Computed values

According to PET-OMat-S (machine-learned potential), OsGaTl (I4mm) (remark: without LO-TO splitting) has a highest zone-center phonon of 206 cm⁻¹.
According to PET-OMat-S (machine-learned potential), PbSnS2 (No. 166) has a volume of 26.0 Å³ per atom.
According to r2SCAN, Rb2AlH5 (No. 123) (with the lattice vectors of Cs2AlH5) has a mean distance to the nearest neighbour of 2.091 Å and a mean distance from the Rb site to its 10 nearest neighbours of 3.062 Å.
According to vdW-DF-cx, CaAlF6 (No. 225) (-0.75% axial strain in the [111] direction) (remark: without LO-TO splitting) has a highest zone-center phonon of 587 cm⁻¹.
At the HSE06 level, Bi2VSbO8 (No. 82) shows a volume of 13.2 Å³ per atom.
At the N12 level, AgCuGa2Te2S2 (No. 5) shows a formation energy of -0.34 eV per atom.
According to rev-vdW-DF2, Mo2Si2C (No. 194) (with the lattice vectors of Mo2Ga2C) has a density of states within about 0.2 eV of the Fermi level of 0.651 states/eV per atom.
According to PBEsol, Li2Ga2SeTe3 (No. 5) has a hole mass (harmonic mean over directions) of 0.341 m_e, a shear modulus (Hill average) of 13.74 GPa, a Young's modulus (Hill average) of 35.97 GPa, a Poisson's ratio (Hill average) of 0.309 and a longitudinal speed of sound in a polycrystal of 3.279 km/s.